First-principles data

association complex formed by InH2(CH3) and BH3 in the gas phase before they exchange ligands to yield InH3 and BH2CH3, singlet state
functional: r²SCAN-D4//ωB97X-D3(BJ)
remark: not checked against measurements
enthalpy relative to the separated reactants at 298 K: -153.1 kJ/mol

an intermediate of the gas-phase protolysis Ti(CH3)2Cp2 + HI → Ti(CH3)Cp2I + CH4, singlet, whose only reacting bonds are the old Ti-C and the new H-C
functional: ωB97M-V//ωB97X-D3(BJ)
remark: not checked against measurements
enthalpy relative to the separated reactants at 298 K: -40.9 kJ/mol

the reactant complex of the gas-phase ligand exchange Ti(N(CH3)2)4 + Al(CH3)2Cl → Ti(N(CH3)2)3Cl + Al(N(CH3)2)(CH3)2, singlet
functional: PW6B95-D3(BJ)//ωB97X-D3(BJ)
remark: not checked against measurements
enthalpy relative to the separated reactants at 298 K: -132.9 kJ/mol

intermediate of the gas-phase protolysis RuCp2 + PH3 → Ru(PH2)Cp + CpH, singlet, whose only reacting bonds are the old Ru-C and the new Ru-P, off the path
functional: ωB97M-V//ωB97X-D3(BJ)
remark: not checked against measurements
enthalpy relative to the separated reactants at 298 K: 152.2 kJ/mol

association complex formed by RhCl3 and SiH2Cl2 in the gas phase before they exchange ligands to yield RhHCl2 and SiHCl3, singlet state
functional: PW6B95-D3(BJ)//ωB97X-D3(BJ)
remark: not checked against measurements; a ground state's spin is unsure
enthalpy relative to the separated reactants at 298 K: -68.0 kJ/mol

product complex of the gas-phase silylation Hf(N(CH3)2)3Cp + SiH4 → Hf(N(CH3)2)2(SiH3)Cp + HN(CH3)2, singlet state
functional: r²SCAN-D4//ωB97X-D3(BJ)
remark: not checked against measurements
enthalpy relative to the separated reactants at 298 K: 43.4 kJ/mol

post-reaction adduct of the vapor-phase protonolysis ReF6 + CH3CH(CH3)OH → Re(CH3CH(CH3)O)F5 + HF, 2S+1 = 2
functional: PW6B95-D3(BJ)//ωB97X-D3(BJ)
remark: not checked against measurements; strong spin-orbit coupling is left out
enthalpy relative to the separated reactants at 298 K: -90.8 kJ/mol

complex of Nb(C2H5)2F3 with Zn(C2H5)F formed when Nb(C2H5)F4 and Zn(C2H5)2 exchange ligands in the gas phase, singlet state
functional: PBE0-D3(BJ)//ωB97X-D3(BJ)
remark: not checked against measurements
enthalpy relative to the separated reactants at 298 K: -29.2 kJ/mol

complex of TiH2F2 with SiH3F formed when TiHF3 and SiH4 exchange ligands in the gas phase, singlet state
functional: ωB97M-V//ωB97X-D3(BJ)
remark: not checked against measurements
enthalpy relative to the separated reactants at 298 K: 54.2 kJ/mol

the reactant complex of the gas-phase ligand exchange Mo(N(CH3)2)4 + Al(CH3)3 → Mo(N(CH3)2)3(CH3) + Al(N(CH3)2)(CH3)2, singlet
functional: PBE0-D3(BJ)//ωB97X-D3(BJ) (ωB97X-V for some structures)
remark: not checked against measurements; spin-contaminated
enthalpy relative to the separated reactants at 298 K: -90.4 kJ/mol

pre-reactive complex for the silylation reaction MoBr4 + SiHCl3 → Mo(SiCl3)Br3 + HBr in the gas phase, triplet state
functional: r²SCAN-D4//ωB97X-D3(BJ)
remark: not checked against measurements
enthalpy relative to the separated reactants at 298 K: 0.0 kJ/mol

pre-reaction complex of the gas-phase protolysis In(CH3)3 + (CH3)2NNH2 → In(CH3N(CH3)NH)(CH3)2 + CH4, singlet state
functional: PW6B95-D3(BJ)//ωB97X-D3(BJ)
remark: not checked against measurements
enthalpy relative to the separated reactants at 298 K: -68.2 kJ/mol

complex of Ir(CH3)4F2 with Al(CH3)2F formed when Ir(CH3)3F3 and Al(CH3)3 exchange ligands in the gas phase, 2S+1 = 2
functional: ωB97M-V//ωB97X-D3(BJ)
remark: not checked against measurements; strong spin-orbit coupling is left out
enthalpy relative to the separated reactants at 298 K: -317.2 kJ/mol

product complex for the gas-phase protonolysis reaction Rh(CH2CHCH2)(CO)2 + PH3 → Rh(PH2)(CO)2 + CH3CHCH2, singlet state
functional: PW6B95-D3(BJ)//ωB97X-D3(BJ)
remark: not checked against measurements
enthalpy relative to the separated reactants at 298 K: -34.3 kJ/mol

the reactant complex of the gas-phase ligand exchange Al(C2H5)Cl2 + Zn(C2H5)2 → Al(C2H5)2Cl + Zn(C2H5)Cl, singlet
functional: PW6B95-D3(BJ)//ωB97X-D3(BJ)
remark: not checked against measurements
enthalpy relative to the separated reactants at 298 K: -30.8 kJ/mol

the product complex of the gas-phase reaction Hf(CH3)2Cp2 + Si(OH)3(Si(OH)3) → Hf(Si(OH)3)(CH3)Cp2 + Si(OH)3(CH3), singlet; second reactant: a molecular model of an oxygen vacancy, which is an Si-Si bond; surface modeled: silica
functional: ωB97M-V//ωB97X-D3(BJ)
remark: not checked against measurements
enthalpy relative to the separated reactants at 298 K: -105.8 kJ/mol

reactant complex (RC) for the abstraction ReF6(g) + CH3(g) → ReF5(g) + CH3F(g), triplet state
functional: PW6B95-D3(BJ)//ωB97X-D3(BJ)
remark: not checked against measurements; strong spin-orbit coupling is left out
enthalpy relative to the separated reactants at 298 K: -4.8 kJ/mol

product complex of the gas-phase abstraction Ni(tmeda)Cl2 + O → Ni(CH3N(CH3)CH2CHN(CH3)CH3)Cl2 + OH, triplet; tmeda: tetramethylethylenediamine
functional: r²SCAN-D4//ωB97X-D3(BJ)
remark: not checked against measurements
enthalpy relative to the separated reactants at 298 K: -301.3 kJ/mol

reactant complex of the gas-phase protolysis Pt(CH3O)(MeCp)(CH3)2 + CH3OH → Pt(CH3O)2(MeCp)(CH3) + CH4, singlet state
functional: PBE0-D3(BJ)//ωB97X-D3(BJ)
remark: not checked against measurements
enthalpy relative to the separated reactants at 298 K: -46.6 kJ/mol

reactant complex of the gas-phase ligand exchange W((CH3)3CN)2(N(CH3)2)2 + BH3 → WH((CH3)3CN)2(N(CH3)2) + BH2N(CH3)2, singlet state
functional: PW6B95-D3(BJ)//ωB97X-D3(BJ)
remark: not checked against measurements
enthalpy relative to the separated reactants at 298 K: -172.8 kJ/mol

the product complex of the gas-phase protolysis MnCp2 + CH3SH → Mn(CH3S)Cp + CpH, sextet
functional: PW6B95-D3(BJ)//ωB97X-D3(BJ)
remark: not checked against measurements; a ground state's spin is unsure
enthalpy relative to the separated reactants at 298 K: -9.0 kJ/mol

the product complex of the gas-phase abstraction Zn(CH3)2 + O → Zn(CH2)(CH3) + OH, triplet
functional: r²SCAN-D4//ωB97X-D3(BJ)
remark: not checked against measurements; a structure keeps a stray imaginary mode
enthalpy relative to the separated reactants at 298 K: -179.3 kJ/mol

complex of TaH2F3 with SiH3F formed when TaHF4 and SiH4 exchange ligands in the gas phase, singlet state
functional: PBE0-D3(BJ)//ωB97X-D3(BJ)
remark: not checked against measurements
enthalpy relative to the separated reactants at 298 K: 37.6 kJ/mol

the reactant complex of the gas-phase abstraction Rh(MeCp)(chd) + OH → Rh(cyclo[C(CH2)CHCHCHCH])(chd) + H2O, doublet; chd: 1,3-cyclohexadiene
functional: ωB97M-V//ωB97X-D3(BJ)
remark: not checked against measurements
enthalpy relative to the separated reactants at 298 K: -73.9 kJ/mol

the product complex of the gas-phase protolysis NbH3Cl2 + H2 → NbH4Cl + HCl, singlet
functional: ωB97M-V//ωB97X-D3(BJ)
remark: not checked against measurements
enthalpy relative to the separated reactants at 298 K: 147.5 kJ/mol

reactant complex of the gas-phase protolysis Ir(acac)(cod) + HN(CH3)2 → Ir(N(CH3)2)(cod) + Hacac, singlet; Hacac: acetylacetone (enol), acac: acetylacetonate, cod: 1,5-cyclooctadiene
functional: ωB97M-V//ωB97X-D3(BJ)
remark: not checked against measurements
enthalpy relative to the separated reactants at 298 K: -24.5 kJ/mol

association complex formed by SnH2(CH3)2 and AlH3 in the gas phase before they exchange ligands to yield SnH3(CH3) and AlH2(CH3), singlet state
functional: r²SCAN-D4//ωB97X-D3(BJ)
remark: not checked against measurements
enthalpy relative to the separated reactants at 298 K: -48.8 kJ/mol

intermediate of the gas-phase ligand exchange Rh(C2H4)2(acac) + AlCl3 → Rh(C2H4)2Cl + Al(acac)Cl2, singlet, with both the old and the new bonds; acac: acetylacetonate
functional: r²SCAN-D4//ωB97X-D3(BJ)
remark: not checked against measurements
enthalpy relative to the separated reactants at 298 K: -136.6 kJ/mol

complex of SiBr2(CH3)2 with Al(CH3)2Br formed when SiBr3CH3 and Al(CH3)3 exchange ligands in the gas phase, singlet state
functional: PW6B95-D3(BJ)//ωB97X-D3(BJ)
remark: not checked against measurements
enthalpy relative to the separated reactants at 298 K: -139.8 kJ/mol

product-side complex along the gas-phase abstraction path from Nb(CH3O)5 + OH to Nb(CH3O)4(HCHO) + H2O, 2S+1 = 2
functional: r²SCAN-D4//ωB97X-D3(BJ)
remark: not checked against measurements
enthalpy relative to the separated reactants at 298 K: -160.5 kJ/mol

complex of SnClI with AlClI2 formed when SnCl2 and AlI3 exchange ligands in the gas phase, singlet state
functional: PW6B95-D3(BJ)//ωB97X-D3(BJ)
remark: not checked against measurements
enthalpy relative to the separated reactants at 298 K: -157.1 kJ/mol

the product complex of the gas-phase ligand exchange IrCl3 + SiH(CH3)3 → IrHCl2 + SiCl(CH3)3, triplet
functional: PW6B95-D3(BJ)//ωB97X-D3(BJ)
remark: not checked against measurements; a run didn't converge; strong spin-orbit coupling is left out
enthalpy relative to the separated reactants at 298 K: -162.4 kJ/mol